Computed values

methylated amorphous SiO2 with 2.8 Si-CH3/nm² and 1.4 OH/nm² (model of SiOCH), MoO2Cl2 adsorbed on a full inhibitor layer of bis(dimethylamino)dimethylsilane (bound by SiMe2(NMe2)2 + H* → SiC4H12N* + C2H7N; 0.7 per nm²), 1.45 nm² cell by rev-vdW-DF2//r2SCAN+rVV10 (remark: not checked against measurements; one patch of a glass that a learned potential made; the slab may have a lower form) → adsorption energy for molecular (undissociated) adsorption, negative if favourable -0.43 eV
non-crystalline Si3N4 with 4.3 surface NH2 and 4.3 surface NH per square nanometer, Mo(CO)6 adsorbed on a full inhibitor layer of acetylacetone (enol) (bound by Hacac + NH2* → C5H7O2* + NH3; 3.4 per nm²), 1.16 nm² cell by optB88-vdW//r2SCAN+rVV10 (remark: not checked against measurements; one patch of a glass that a learned potential made; the slab has a lower form) → adsorption energy for molecular (undissociated) adsorption, negative if favourable -0.62 eV
bare TiN(100) surface, bis(ethylcyclopentadienyl)ruthenium adsorbed on a full inhibitor layer of aniline (bound by aniline → C6H6N* + ½ H2; 4.5 per nm²), less one molecule per cell,, 1.78 nm² cell by r2SCAN+rVV10 (remark: not checked against measurements; its electronic state is in doubt) → adsorption energy for molecular (undissociated) adsorption, negative if favourable -0.85 eV
4H-SiC(0001), with one H on each top Si atom, HfCl4 adsorbed, 0.98 nm² cell by r2SCAN+rVV10 (remark: not checked against measurements; on the hexagonally stacked one of this polytype's two terraces) → adsorption energy for molecular (undissociated) adsorption, negative if favourable -0.32 eV